* WMoRuRh (space group P4mm), 3 + 3 superlattice: DFT (LDA) D(E) averaged from about 0.4 eV below to about 0.4 eV above EF 0.808 states/eV per atom